LaBN (Cmcm)
functional: DFT (r2SCAN)
perceptual lightness L*: 63
colour parameter a*: 3
b*: 8
chroma C*: 9